Relaxed structures from a DFT study of a recoiling N atom in BN; hexagonal BN structure, bonded to 3 B, 192-atom cell at 0 K, at r2SCAN+rVV10's lattice, 64° from pointing at a bonded neighbour, on a line that passes 0.7 Å from the B atom 4.0 Å ahead

They can include metastable forms, forms that only their symmetry keeps from distorting, and reference structures, such as a clean host or a free molecule. Many lattices were held, and may come from another functional. Learned potentials proposed many of the starting structures, and made any amorphous part.

A supercell after a recoil (96 B and 96 N atoms), relaxed in r2SCAN:
192
Lattice="0 0 12.9958 7.4954 8.6549 6.4979 -7.4954 8.6549 6.4979" pbc="T T T"
B -0.014 1.523 1.426
N 1.254 3.473 4.745
N 2.548 5.71 4.745
B -0.038 2.734 4.806
B -2.453 2.917 4.794
N -1.191 3.595 4.799
B -1.177 5.039 4.782
B 1.293 4.96 4.756
B 3.813 5.014 4.754
B -3.677 5.07 4.783
N 0.076 5.738 4.768
N -4.921 5.788 4.784
N -2.419 5.774 4.777
N 5.024 7.241 7.915
B 6.281 7.948 7.902
N 6.277 9.411 7.909
N -2.459 2.914 8.024
N 0.037 2.916 8.037
B -1.212 3.637 8.025
B 1.285 3.636 8.022
N -3.708 5.073 7.988
N -1.214 5.079 8.016
N 1.283 5.079 8.008
N 3.778 5.077 7.977
B -4.96 5.795 7.989
B -2.464 5.8 8.004
B 0.034 5.8 8.01
B 2.532 5.799 7.987
N -4.956 7.224 8.038
N -2.465 7.244 8.001
N 0.034 7.243 8.007
N 2.53 7.243 7.981
B -3.726 7.951 8.021
B -1.217 7.963 8.01
B 1.282 7.964 8.002
B 3.78 7.963 7.954
N -3.711 9.412 8.011
N -1.212 9.408 8.022
N 1.285 9.408 8.017
N 3.781 9.408 7.97
B -2.456 10.132 8.012
B 0.037 10.129 8.033
B 2.533 10.129 8.014
B 5.027 10.131 7.951
B -4.911 10.178 7.977
B 0.04 1.473 8.053
N -6.211 9.499 8.075
B -6.248 7.901 8.279
N -6.369 8.831 9.418
B -5.867 9.11 10.703
N -4.854 10.06 11.099
B -4.935 11.477 11.199
N -2.433 14.406 11.243
N 0.096 1.444 11.264
B -2.395 2.872 11.269
B 0.109 2.888 11.254
N -1.141 3.6 11.262
N 1.363 3.617 11.255
B -1.13 5.043 11.286
B 1.373 5.061 11.254
B 3.886 5.093 11.279
N -2.376 5.757 11.344
N 0.121 5.772 11.266
N 2.626 5.793 11.263
B -2.368 7.2 11.349
B 0.125 7.215 11.282
B 2.631 7.234 11.272
B 5.163 7.301 11.327
N -1.124 7.929 11.312
N 1.373 7.944 11.275
N 3.881 7.968 11.29
B -3.613 9.359 11.295
B -1.132 9.372 11.319
B 1.358 9.386 11.283
B 3.857 9.402 11.288
B 6.419 9.567 11.341
N -2.381 10.09 11.329
N 0.106 10.102 11.294
N 2.6 10.114 11.279
N 5.097 10.139 11.297
B -2.418 11.528 11.281
B 0.082 11.545 11.279
B 2.571 11.555 11.279
N -3.687 12.227 11.26
N -1.172 12.258 11.264
N 1.325 12.272 11.273
N 3.809 12.286 11.279
B -1.174 13.7 11.254
B 1.326 13.716 11.273
N 0.075 14.428 11.258
B -3.626 5.031 11.379
N -3.611 7.915 11.382
N 6.424 8.073 11.377
N -4.868 5.747 11.478
B -4.853 7.182 11.491
N -6.084 7.914 11.507
N 0.025 2.944 14.399
N 2.549 2.944 14.412
B 1.287 3.656 14.425
N -1.225 13.722 14.424
B 0.024 14.445 14.411
B -2.468 14.451 14.435
N 0.009 15.869 14.379
N -2.465 2.921 14.484
B -1.228 3.658 14.46
N -1.216 5.091 14.51
N 1.288 5.089 14.472
N 3.793 5.093 14.499
B 0.035 5.809 14.504
B 2.541 5.81 14.496
N 0.038 7.247 14.53
N 2.538 7.248 14.521
N 5.039 7.249 14.549
B -1.213 7.967 14.547
B 1.288 7.969 14.527
B 3.789 7.969 14.536
N -1.213 9.407 14.539
N 1.287 9.408 14.529
N 3.787 9.409 14.536
B -4.962 10.128 14.546
B -2.464 10.127 14.534
B 0.036 10.129 14.522
B 2.537 10.13 14.525
B 5.037 10.129 14.539
N -4.962 11.57 14.525
N -2.467 11.567 14.507
N 0.034 11.567 14.496
N 2.535 11.569 14.509
B -3.714 12.29 14.501
B -1.218 12.286 14.477
B 1.284 12.292 14.492
B 3.785 12.289 14.505
N 1.282 13.727 14.47
N -3.71 5.082 14.575
B -4.959 5.803 14.589
B -2.465 5.809 14.555
N -4.959 7.244 14.593
N -2.462 7.248 14.569
B -6.207 7.967 14.571
B -3.712 7.968 14.575
B 6.289 7.968 14.56
N -6.209 9.408 14.566
N -3.712 9.408 14.554
N 6.286 9.409 14.557
B 2.567 7.17 17.744
B 5.073 7.195 17.739
N 3.819 7.906 17.737
N 6.325 7.926 17.741
B 3.833 9.356 17.748
B 6.337 9.368 17.745
N 5.087 10.083 17.744
B -4.913 7.229 17.782
B -2.413 7.218 17.772
B 0.084 7.192 17.762
N -6.161 7.946 17.771
N -3.658 7.947 17.777
N -1.158 7.93 17.766
N 1.331 7.913 17.754
B -6.148 9.386 17.763
B -3.647 9.391 17.773
B -1.153 9.378 17.771
B 1.339 9.364 17.767
N -4.894 10.116 17.775
N -2.396 10.113 17.771
N 0.097 10.099 17.779
N 2.589 10.087 17.77
B 0.104 11.548 17.811
B 2.599 11.533 17.811
B -4.879 11.563 17.759
B -2.385 11.562 17.78
N 3.856 12.247 17.813
N -3.627 12.295 17.768
N -1.137 12.287 17.812
N 1.354 12.265 17.849
N -2.357 14.49 17.814
B -1.126 13.739 17.85
B 1.362 13.712 17.921
N 0.119 14.459 17.929
B 0.144 15.915 17.939
N -2.457 11.576 21.004
N 2.535 11.571 21.047
B -3.693 12.314 20.966
B -1.206 12.296 21.041
B 3.781 12.296 21.038
B -2.453 14.465 21.035
N 0.039 11.571 21.054
B 1.287 12.293 21.066
N -1.209 13.737 21.055
N 1.288 13.735 21.086
B 0.041 14.459 21.074
N 0.04 15.9 21.072
B 0.084 15.871 24.262
